Q: What does LAK ΔSCF on r2SCAN geometries give for an In atom (with a share of the trapped electrons; neighbours O at 2.21 and 2.41 Å; nearest metal Zn at 3.42 Å; 3.1 Å from the defect) at interstitial H (charge -1; as a hydroxyl; nearest metals Ga at 2.4 Å, In at 2.5 Å, In at 2.7 Å, In at 2.9 Å and In at 3.1 Å) in InGaZnO4 in the amorphous state (remark: not checked against measurements; a learned potential made the glass; metals trap two of the electrons, and in HSE06 such forms are almost never as stable as charge +1; includes a lasting rearrangement of the glass; without the cell's charged background, about 0.2 eV higher per unit of positive charge)?
A: The XPS chemical shift ΔE_b of the In 3d level relative to its mean in the defect-free film is -0.22 eV.